Calculated properties

crystal & symmetry & method & result \\
\hline
Mg$_2$As$_2$O$_7$ & P2$_1$/c & r²SCAN & compression modulus 97 GPa \\
AgCu$_3$I$_4$(230) surface & Pmn2$_1$ & r²SCAN & ionisation energy 5.1 eV \\